DD-r²SCAN gives Pt at a substitutional site (PtSi) in diamond cubic Si (net spin moment: 0 μB for charge 0, 1 μB for charge -1) (remark: the spin is unsure) a configuration coordinate displacement ΔQ for the 0/-1 transition of 2.36 amu^½ Å and a largest atomic displacement between the 0 and -1 charge states of 0.15 Å. DD-r²SCAN gives Pd on Hf's site in monoclinic HfO2 (P21/c) (net spin 2 μB at charge +2 and 1 μB at charge +1) a configuration coordinate displacement ΔQ for the +2/+1 transition of 3.31 amu^½ Å and a largest atomic displacement between the +2 and +1 charge states of 0.16 Å. HISS gives substitutional Ir on the Si site (IrSi) in α-quartz SiO2 (#154) (M_tot = 0 μ_B at q = +1, M_tot = 1 μ_B at q = 0, metastable state at q = 0) a configuration coordinate displacement ΔQ for the +1/0 transition of 4.33 amu^½ Å and a largest atomic displacement between the +1 and 0 charge states of 0.35 Å. r2SCAN predicts that Ru at an interstitial site (Ru_i) in α-Al2O3 (#167) (net spin moment: 2 μB for charge 0, 1 μB for charge -1) (remark: the spin is unsure; one charge is never the lowest (negative U)) has a configuration coordinate displacement ΔQ for the 0/-1 transition of 11.19 amu^½ Å and a largest atomic displacement between the 0 and -1 charge states of 0.96 Å. r2SCAN gives Mo at an interstitial site (Mo_i) in 4H-SiC (net spin moment: 3 μB for charge +3, 2 μB for charge +2) (remark: the spin is unsure) a configuration coordinate displacement ΔQ for the +3/+2 transition of 0.92 amu^½ Å and a largest atomic displacement between the +3 and +2 charge states of 0.07 Å. DD-r²SCAN predicts that Zr on Si's site in β-Si3N4 (P63/m) (net spin 0 μB at charge 0 and 1 μB at charge -1) has a configuration coordinate displacement ΔQ for the 0/-1 transition of 1.82 amu^½ Å and a largest atomic displacement between the 0 and -1 charge states of 0.15 Å. HISS predicts that substitutional Ir on the Ga site (IrGa) in InGaZnO4 (#10) (cation-ordered structure, total magnetic moment 0 μB for q = +2 and 1 μB for q = +1) has a configuration coordinate displacement ΔQ for the +2/+1 transition of 2.93 amu^½ Å and a largest atomic displacement between the +2 and +1 charge states of 0.18 Å. HISS predicts that substitutional As on the N site next to a Ga monovacancy (AsN–VGa) in wurtzite GaN (#186) (net spin moment: 0 μB for charge -1, 1 μB for charge -2) (remark: the same atoms are lower as another defect; one charge is never the lowest (negative U)) has a configuration coordinate displacement ΔQ for the -1/-2 transition of 3.90 amu^½ Å and a largest atomic displacement between the -1 and -2 charge states of 0.45 Å.